{"formula": "a-SiCN:H (39 at.% H, Si36N22C28H54)", "case": "reaction Si-CH3 + HF → Si-F + CH4 of one molecule with one Si-CH3 bond, scissile bond of 1.87 Å chosen to give a low-energy transition structure, attacked Si center bearing 2 N and 2 C, departing C bearing 3 H and 1 Si, angled 110°, 111° and 113° from that bond", "xc": "PBE0-D3(BJ) on r²SCAN+rVV10 geometries", "remark": "the same calculation in r2SCAN+rVV10 missed its lab check on reaction energies; the glass is a bond-switching model", "overall reaction energy from the separated molecule and glass to the reacted glass and gaseous by-product (negative if exothermic) [eV]": -1.49}
{"formula": "In–N bond cleavage in In(OH)F(H2O)-NHIn(OH)2(H2O) (a cluster model of InN) by OH⁻ in aqueous solution", "case": "3 additional explicit water molecules, 1 M etchant, hydrolysis", "xc": "LC-ωPBE-D3(BJ)/SMD//B3LYP-D4", "remark": "this method missed its lab check; the metal has fewer neighbors than in many solids, so may react far more easily than its film; the metal may hold too few waters; ωB97M-V's barriers on metals are below measured ones; forms with a further bridge, which can be much lower, were left out", "largest free energy barrier at 25 °C measured from the reactants or any preceding minimum [kJ mol⁻¹]": 63.2, "per-bond log10 TST rate (rate in s⁻¹) for 1 M etchant at T = 25 °C": 1.7}